Nb(110)/WSi₂N₄ monolayer; r2SCAN+rVV10; WF of the contact 4.651 eV